Calculated properties

* the reaction 1/2 [RhCl(PF3)2]2(g) + 1/6 (CH3)2NNH2(g) → Rh(s) + 2 PF3(g) + 1/3 HCN(g) + HCl(g): ωB97M(2) with measured sublimation enthalpies (remark: the same calculation in ωB97M-V missed its lab check) reaction enthalpy at 298 K 1.42 eV
* MoF<sub>6</sub> (g) + 3 HCHO (g) = Mo (s) + 3 CO (g) + 6 HF (g): ωB97M(2) with measured sublimation enthalpies (remark: the same calculation in ωB97M-V missed its lab check) reaction enthalpy at 298 K -0.22 eV
* the reaction RuOF4(g) + SiH(CH3)3(g) → Ru(s) + SiF4(g) + CO(g) + 2 H2(g) + 2 CH3(g): ωB97M-V with measured sublimation enthalpies (remark: this method missed its lab check) reaction enthalpy at 298 K -5.56 eV
* the reaction Ir(acac)(CO)2(g) + 1/2 SiH4(g) → Ir(s) + 1/2 SiH3OC(CH3)(CHC(CH3)(O))(g) + 2 CHCOH(g) + 1/2 CO2(g), acac: acetylacetonate: CCSD(T) with measured sublimation enthalpies reaction enthalpy at 298 K 4.90 eV